BeCd₃SeTe₃ [Cm] was studied in PET-OMAD-S (machine-learned potential), where its E_form equals -0.38 eV/atom.